DFT results

Q: What does GGA-PBEsol give for the Li4NH(001) surface (I41/a) (9.8-Å-thick slab)?
A: The electron affinity is 1.43 eV.

Q: What does GGA-PBEsol give for a neutral silicon vacancy (site 3 of 5) in SnSi7 (Pmm2) (supercell of 32 atoms)?
A: The computed E_LUMO − E_HOMO is 0.000 eV.

Task: estimate the rev-vdW-DF2 result for the Zr2Au(100) surface (I4/mmm) (5.0-Å-thick slab) (remark: doubtful: it includes the strain energy of another functional's geometry).
Answer: surface energy σ 1.93 J/m²

Task: estimate the GGA-PBE result for the W(111) surface (3.6-Å-thick slab) (remark: doubtful: it includes the strain energy of another functional's geometry).
Answer: surface energy σ 3.61 J/m²
Measurements on W (Im-3m) find a mean surface energy of 2.8 J/m² (crystal-vapor).

Task: estimate the PBE+D3(BJ) result for I substituting for Se (site 1 of 3) in NbWSSe3 (P3m1) (1 in 12).
Answer: unit-cell edge length a 3.333 Å, lattice parameter c 12.65 Å, average distance from the impurity site to the 3 nearest atoms 2.804 Å and per-atom volume change ΔV/V0 2.233 %

Task: estimate the PET-OMAD-S (machine-learned potential) result for TaWMo2 (Fm-3m) (remark: without LO-TO splitting).
Answer: maximum zone-center phonon frequency (no LO-TO splitting) 232 cm-1

Task: estimate the r²SCAN result for a neutral oxygen vacancy (next to 2 Nb and 1 W) in HfW2NbO8 (P2/m) (supercell of 24 atoms).
Answer: density of states within about 0.4 eV of the Fermi energy 0.302 states/eV per atom

Task: estimate the MACE-MPA-0+D3(BJ) (machine-learned potential) result for BaSrZrSnO6 (Pmmm).
Answer: volume 14.4 Å³/atom